Simulation summary

Cs3Fe2Cl9 in P-3m1 (element: Fe) was studied in r²SCAN+U (U by linear response), where its r2SCAN bandgap with only the r2SCAN-derived Hubbard U equals 2.31 eV.

Within r²SCAN+U (U by linear response), MnCl2 in P-1 (element: Mn) is found to have a r2SCAN bandgap with only the r2SCAN-derived Hubbard U of 4.78 eV.